amorphous InGaZnO_x (In/Ga/Zn molar ratio 3/2/1), O atom (neighbours Ga at 1.82 Å (which has 4 O), In at 2.08 Å (6 O), In at 2.14 Å (6 O)), defect-free, quenched sample 1, 1 eV broadening, energy scale calibrated to ZnO's measured peak; r²SCAN with half a core hole (remark: such values missed their lab check; a learned potential made the glass); onset of the O K-edge absorption (where the cross-section reaches 0.25 Mb): 531.67 eV; centroid of the O K-edge absorption (over 528 to 548 eV): 538.82 eV; peak energy of the O K-edge absorption (1st of 4 peaks): 534.3 eV; peak energy of the O K-edge absorption (2nd of 4 peaks): 537.0 eV; peak energy of the O K-edge absorption (3rd of 4 peaks): 539.1 eV; peak energy of the O K-edge absorption (4th of 4 peaks): 546.0 eV